Simulation summary

1. rock-salt SrS (Fm-3m), at 1.5 GPa: GW (G0W0@PBE) computed lowest direct bandgap 4.428 eV [observed: SrS (NaCl structure, Fm-3m) at ambient pressure: smallest direct gap 4.83 eV (2 K, at X)]